MgZnGe2O6 in R3, +1% biaxial strain in the (0001) plane / HSE06@PBE / calculated smallest direct gap 4.812 eV
tetragonal Ge$_{2}$SiN$_{4}$ in I-42d, no. 122, uniaxially strained by +3% along [100] / PBE+D3 / calculated band gap 2.22 eV